Computed values

Experiment gives MoO3 (Pnma) a band gap of 3.1 eV (α). Within r2SCAN+D4, α-MoO₃ [#62] is found to have a theoretical band gap of 2.3 eV.

CrNaSe₂ [#166] was studied in r2SCAN+rVV10, where its theoretical band gap equals 1.1 eV.

Within DFT-HSE06, Sc₂Sr₃O₆ [#167] is found to have a theoretical band gap of 5.2 eV.

FeTe₈S₇O₃₂ [#1] was studied in DFT-HSE06, where its theoretical band gap equals 0.9 eV.

CaBiO2Cl [P21/m] was studied in DD-r2SCANH with spin-orbit coupling, where its theoretical band gap equals 5.5 eV.

Within DFT-HSE06, MnGa2O4 [Fd-3m] is found to have a theoretical band gap of 3.2 eV.

Sr₅O₄ [#87] was studied in DFT-r2SCAN, where its theoretical band gap equals 0.1 eV.

Ge3Se2S [Pnma] (start: r²SCAN) was studied in GW (G₀W₀@r2SCAN), where its theoretical band gap equals 1.7 eV.

HfMnSr₂O₆ [#87] was studied in DFT-HSE06, where its theoretical band gap equals 3.5 eV.

Within DFT-r2SCAN, AlFeBi₂O₆ [#7] is found to have a theoretical band gap of 1.8 eV.

Within HSE06+D3, Cd₃HgSe₄ [#215] is found to have a theoretical band gap of 1.1 eV.

Within DFT-HSE06, TbSeO₃I [#62] (remark: 4f levels left out) is found to have a theoretical band gap of 4.5 eV.